Crystal, Symmetry, Method, Result
orthorhombic OsRbO4, No. 60, r²SCAN+rVV10, theoretical density 4.91 g/cm^3; E_coh 4.85 eV/atom
Li6Rh4Pt8Ge3Si3, C2/m, r²SCAN, theoretical density 12.33 g/cm^3; formation energy with respect to competing phases 31 meV atom⁻¹; E_coh 4.97 eV/atom; DOS(EF) 0.21 per eV per atom
orthorhombic GaCuLi2Cs2Se4, No. 21, r²SCAN, theoretical density 4.62 g/cm^3; formation energy with respect to competing phases 23 meV atom⁻¹; E_coh 3.30 eV/atom
Ca2Y2CuAu3Si4, P-3m1, r²SCAN, theoretical density 6.78 g/cm^3; formation energy with respect to competing phases 32 meV atom⁻¹; E_coh 4.53 eV/atom; DOS(EF) 0.27 per eV per atom